First-principles data

DFT-HSE06 gives CdY$_{2}$Ag in P4/mmm ((001) biaxial strain, ε$_{∥}$ = +2.4%, ε$_{⊥}$ = 0) (remark: without LO-TO splitting) an ω$_{max}$(Γ) of 142 cm^-1.
DD-RSH-CAM predicts that orthorhombic CaTiO3 in Pnma has a calculated band gap of 5.08 eV. In experiments on it, the band gap is 3.5 eV (perovskite, approximate).